Computed values

rhombohedral Ta6Al7 [R-3m] by DFT (r2SCAN) => bulk elastic modulus 171 GPa